Task: estimate the PBEsol on HSE06 geometries result for a defect pair of Sr replacing Hf and W replacing Hf in baddeleyite-type hafnium dioxide (charge -1, spin 1/2, about C1 symmetry, nucleus: Hf with 7 O at 2.06 to 2.26 Å, 3.45 Å from the atom with the most spin).
Answer: local spin population from Voronoi analysis 0.007 electrons

Task: estimate the r2SCAN on HSE06 geometries result for a defect pair of Cl replacing C and Ti replacing Si in 4H-carborundum (4H polytype, charge +2, spin 1/2, on the quasi-cubic site of C and the quasi-cubic site of Si, about Cs symmetry, nucleus: Ti with 4 C at 1.96 to 2.34 Å, 1 Cl at 2.42 Å and 1 Si at 2.62 Å, part of the defect and with the most spin).
Answer: local spin population from Voronoi analysis 0.681 electrons